Calculated properties

* elementary step SiClCH3* → CH3* + SiCl* on Si-terminated IrSi(011) (b < a < c setting): rev-vdW-DF2 C-Si distance in the transition state (breaking bond) 2.21 Å, magnitude of the transition state's imaginary frequency (rigid slab) 227 cm-1, net Bader charge on the adsorbate in the transition state 0.41 e, zero-point correction to the forward barrier -0.05 eV
* SiHCH3* → CH3* + SiH* on Ru(0001): rev-vdW-DF2 (remark: the barrier may be far too high, as the path may not begin at the reactant's lowest pose) C-Si distance in the transition state (breaking bond) 2.27 Å, magnitude of the transition state's imaginary frequency (rigid slab) 181 cm-1, net Bader charge on the adsorbate in the transition state 0.33 e, zero-point correction to the forward barrier -0.01 eV
* elementary step SiCl3CH2CHCH2* → CH2CHCH2* + SiCl3* on Si-terminated PtSi(011) (b < a < c setting): rev-vdW-DF2 (remark: a lower path, on which other bonds change too, may exist) C-Si distance in the transition state (breaking bond) 1.99 Å, magnitude of the transition state's imaginary frequency (rigid slab) 78 cm-1, net Bader charge on the adsorbate in the transition state -0.42 e, zero-point correction to the forward barrier -0.07 eV
* splitting of SiI2CH2CHCH2* into CH2CHCH2* and SiI2* on the NiSi2(111) surface with silicon as the outermost layer: rev-vdW-DF2 (remark: a reactant or product has no intact minimum; further bonds break past the saddle) C-Si distance in the transition state (breaking bond) 2.47 Å, magnitude of the transition state's imaginary frequency (rigid slab) 137 cm-1, net Bader charge on the adsorbate in the transition state -0.56 e, zero-point correction to the forward barrier -0.05 eV
* SiF3CH3* dissociation to CH3* + SiF3* on Si-terminated TiSi2 (C54) (111): rev-vdW-DF2 C-Si distance in the transition state (breaking bond) 2.15 Å, magnitude of the transition state's imaginary frequency (rigid slab) 183 cm-1, net Bader charge on the adsorbate in the transition state -0.36 e, zero-point correction to the forward barrier -0.04 eV
* cleavage of SiF2CH3* into CH3* and SiF2* on MnP-type RhSi(011) terminated by Si (axis convention b < a < c): rev-vdW-DF2 C-Si distance in the transition state (breaking bond) 2.18 Å, magnitude of the transition state's imaginary frequency (rigid slab) 94 cm-1, net Bader charge on the adsorbate in the transition state -0.07 e, zero-point correction to the forward barrier -0.02 eV
* the reaction cyclo[C(CH2CH3)(SiCl2)CHCHCHCH]* → (EtCp)* + SiCl2* on Si-terminated CoSi2(111): rev-vdW-DF2 C-Si distance in the transition state (breaking bond) 2.70 Å, magnitude of the transition state's imaginary frequency (rigid slab) 133 cm-1, net Bader charge on the adsorbate in the transition state -1.15 e, zero-point correction to the forward barrier -0.04 eV
* Si(CH3)3* → Si(CH3)2* + CH3* on Ni(111): rev-vdW-DF2 C-Si distance in the transition state (breaking bond) 2.34 Å, magnitude of the transition state's imaginary frequency (rigid slab) 153 cm-1, net Bader charge on the adsorbate in the transition state 0.28 e, zero-point correction to the forward barrier -0.04 eV
* SiH2CH2CHCH2* → CH2CHCH2* + SiH2* on Ni/Si-terminated NiSi(111): rev-vdW-DF2 C-Si distance in the transition state (breaking bond) 2.21 Å, magnitude of the transition state's imaginary frequency (rigid slab) 117 cm-1, net Bader charge on the adsorbate in the transition state -1.28 e, zero-point correction to the forward barrier -0.05 eV
* SiF(CH3)2* → SiFCH3* + CH3* on Mo(110): rev-vdW-DF2 C-Si distance in the transition state (breaking bond) 2.33 Å, magnitude of the transition state's imaginary frequency (rigid slab) 178 cm-1, net Bader charge on the adsorbate in the transition state -0.59 e, zero-point correction to the forward barrier -0.06 eV
* SiHCH3* → CH3* + SiH* on Ru/Si-terminated RuSi(110) with the CsCl structure: rev-vdW-DF2 C-Si distance in the transition state (breaking bond) 2.26 Å, magnitude of the transition state's imaginary frequency (rigid slab) 162 cm-1, net Bader charge on the adsorbate in the transition state 0.03 e, zero-point correction to the forward barrier -0.02 eV
* splitting of SiCl3CH3* into CH3* and SiCl3* on the TaSi2(10-12) surface with silicon as the outermost layer: rev-vdW-DF2 C-Si distance in the transition state (breaking bond) 2.34 Å, magnitude of the transition state's imaginary frequency (rigid slab) 451 cm-1, net Bader charge on the adsorbate in the transition state -0.44 e, zero-point correction to the forward barrier -0.06 eV
* the reaction SiI2CH3* → CH3* + SiI2* on Si-terminated hexagonal MoSi2(10-11): rev-vdW-DF2 C-Si distance in the transition state (breaking bond) 2.19 Å, magnitude of the transition state's imaginary frequency (rigid slab) 212 cm-1, net Bader charge on the adsorbate in the transition state -0.42 e, zero-point correction to the forward barrier -0.07 eV
* SiBr2CH3* → CH3* + SiBr2* on TiSi(210) (Si-term., b < c < a): rev-vdW-DF2 C-Si distance in the transition state (breaking bond) 3.04 Å, magnitude of the transition state's imaginary frequency (rigid slab) 90 cm-1, net Bader charge on the adsorbate in the transition state -0.82 e, zero-point correction to the forward barrier -0.07 eV
* SiH3CH2CHCH2* → CH2CHCH2* + SiH3* on Co/Si-terminated CoSi(100): rev-vdW-DF2 (remark: it probably has a faster way to split) C-Si distance in the transition state (breaking bond) 2.74 Å, magnitude of the transition state's imaginary frequency (rigid slab) 103 cm-1, net Bader charge on the adsorbate in the transition state -0.34 e, zero-point correction to the forward barrier -0.03 eV
* SiCH3* dissociation to CH3* + Si* at the Si-terminated NbSi2(10-12) surface: rev-vdW-DF2 (remark: the surface itself rearranges) C-Si distance in the transition state (breaking bond) 2.63 Å, magnitude of the transition state's imaginary frequency (rigid slab) 110 cm-1, net Bader charge on the adsorbate in the transition state -0.44 e, zero-point correction to the forward barrier -0.06 eV